DD-RSH-CAM gives thortveitite-type indium disilicate a theoretical band gap of 6.80 eV.